Simulation summary

formula  space group  system  method  remark  isotropic HFCC of ²⁹Si [MHz]  b(²⁹Si) (A∥ = a + 2b) [MHz]
alpha-quartz SiO2  #154  (C_Si–N_O) defect complex, charge 0, spin 1/2, about C1 symmetry, nucleus: Si with 4 O at 1.61 to 1.64 Å, 3.62 Å from the atom with the most spin  HSE06  the isotropic part lacks core polarization  -2.67  -0.72